* Ga3Fe3Mn2 (space group Pmmm): OFR2 electronic DOS in a window of about ±0.2 eV centered on the Fermi energy 0.576 states/eV per atom, spin polarisation near the Fermi level -29.71 %, highest spin magnetic moment among all atomic sites 2.856 Bohr magnetons
* Pd3TaSi5 (space group Imm2): DFT-HSE06 electronic DOS in a window of about ±0.2 eV centered on the Fermi energy 0.303 states/eV per atom
* Ni2Sr2As2N (space group C2/m), -1% [001] uniaxial strain: DFT-r2SCAN electronic DOS in a window of about ±0.2 eV centered on the Fermi energy 0.565 states/eV per atom, total energy per atom referenced to zero strain 0.626 meV/atom, uniaxial stress (tension positive) -1.106 GPa
* Mg2Sc6O (space group Fm-3m), -1.2% biaxial strain in the (001) plane: DFT (LDA) electronic DOS in a window of about ±0.2 eV centered on the Fermi energy 1.157 states/eV per atom
* CoTa4Nb5 (space group P4/mmm): DFT-r2SCAN electronic DOS in a window of about ±0.2 eV centered on the Fermi energy 1.155 states/eV per atom
* Ni4Ru (space group Immm): vdW-DF2 (remark: doubtful: the average over energy may be far from the value at the Fermi level itself, and can even change the other way) electronic DOS in a window of about ±0.2 eV centered on the Fermi energy 1.865 states/eV per atom
* La2Sb (space group I4/mmm): PBEsol+SOC electronic DOS in a window of about ±0.2 eV centered on the Fermi energy 1.407 states/eV per atom
* Y3Ru2Zn4 (space group C2/m): DFT-r2SCAN electronic DOS in a window of about ±0.2 eV centered on the Fermi energy 0.575 states/eV per atom, shear modulus (VRH average) 26.14 GPa, VRH-averaged elastic modulus E 70.28 GPa, polycrystalline Poisson's ratio ν (Hill average) 0.344, longitudinal sound velocity vl (polycrystalline) 3.981 km/s, polycrystalline transverse sound velocity 1.941 km/s
* FePt2Ni (space group P2/m): DFT (LDA) electronic DOS in a window of about ±0.2 eV centered on the Fermi energy 0.955 states/eV per atom, average band velocity magnitude at EF 3.387 10⁵ m/s, spin polarisation near the Fermi level -59.20 %, highest spin magnetic moment among all atomic sites 2.886 Bohr magnetons
* Ni3Co3Mo2 (space group P-6m2): DFT-r2SCAN electronic DOS in a window of about ±0.2 eV centered on the Fermi energy 0.906 states/eV per atom
* Li2Au2La (space group I4/mmm), under biaxial strain of +0.8% in the (001) plane: PBEsol+D3(BJ) electronic DOS in a window of about ±0.2 eV centered on the Fermi energy 0.453 states/eV per atom, total energy per atom referenced to zero strain 0.662 meV/atom, mean in-plane stress σ∥ (positive = tensile) 0.771 GPa
* Hf3ScC2Te2 (space group P3m1): mBEEF electronic DOS in a window of about ±0.2 eV centered on the Fermi energy 0.291 states/eV per atom
* tetragonal IrTi, under uniaxial strain of -2.4% in the [001] direction, other dimensions fixed: HSE12s+SOC electronic DOS in a window of about ±0.2 eV centered on the Fermi energy 0.619 states/eV per atom, average band velocity magnitude at EF 5.368 10⁵ m/s, uniaxial stress (tension positive) -9.942 GPa
* ordered Hf1.5Ti0.5Pt3 (space group Amm2), under biaxial strain of +0.5% in the (001) plane: DFT-r2SCAN electronic DOS in a window of about ±0.2 eV centered on the Fermi energy 0.471 states/eV per atom, total energy per atom referenced to zero strain 0.910 meV/atom, mean in-plane stress σ∥ (positive = tensile) 1.774 GPa
* Al2PtNi (space group P4/mmm): vdW-DF electronic DOS in a window of about ±0.2 eV centered on the Fermi energy 0.429 states/eV per atom, average band velocity magnitude at EF 6.618 10⁵ m/s
* Nb5Te2 (space group I4/mmm): MS0 electronic DOS in a window of about ±0.2 eV centered on the Fermi energy 0.837 states/eV per atom
* Hf6NO (space group R-3), at 3 GPa: DFT-HSE06 electronic DOS in a window of about ±0.2 eV centered on the Fermi energy 0.296 states/eV per atom
* Fe4IrCoGe2 (space group P-4m2): OFR2 electronic DOS in a window of about ±0.2 eV centered on the Fermi energy 0.375 states/eV per atom, spin polarisation near the Fermi level 30.63 %, highest spin magnetic moment among all atomic sites 2.757 Bohr magnetons
* Ga2Y6N (space group Fm-3m): DFT-PBEsol electronic DOS in a window of about ±0.2 eV centered on the Fermi energy 0.625 states/eV per atom, shear modulus (VRH average) 45.33 GPa, VRH-averaged elastic modulus E 111.1 GPa, single-crystal elastic constant C11 122.1 GPa, single-crystal elastic constant C12 40.07 GPa, single-crystal elastic constant C44 48.44 GPa
* Fe2Ir2Pd3 (space group R3m), on the lattice of Fe2Co2Pd3: DFT-PBEsol electronic DOS in a window of about ±0.2 eV centered on the Fermi energy 1.045 states/eV per atom, spin polarisation near the Fermi level 6.43 %, highest spin magnetic moment among all atomic sites 2.457 Bohr magnetons
* A15 AuV3, -1% [110] uniaxial strain: DFT-PBEsol electronic DOS in a window of about ±0.2 eV centered on the Fermi energy 1.745 states/eV per atom, total energy per atom referenced to zero strain 0.659 meV/atom, uniaxial stress (tension positive) -1.668 GPa
* PtLa4Se3 (space group Cmmm), +0.5% [010] uniaxial strain: DFT-r2SCAN electronic DOS in a window of about ±0.2 eV centered on the Fermi energy 0.662 states/eV per atom, total energy per atom referenced to zero strain 0.217 meV/atom, uniaxial stress (tension positive) 0.511 GPa
* TiCo5 (space group Cm): DFT-r2SCAN (remark: doubtful) electronic DOS in a window of about ±0.2 eV centered on the Fermi energy 0.903 states/eV per atom, spin polarisation near the Fermi level -44.34 %, highest spin magnetic moment among all atomic sites 1.649 Bohr magnetons
* Ir3La4Ge (space group Pmm2), P = 4.5 GPa: DFT-PBEsol electronic DOS in a window of about ±0.2 eV centered on the Fermi energy 0.545 states/eV per atom